DFT results

| compound | space group | system | method | surface energy γ [J m-2] |
|---|---|---|---|---|
| orthorhombic Ca₇Pd₂Au₂(010) slab | Imm2 | slab thickness = 7.6 Å | DFT (r2SCAN) | 0.77 |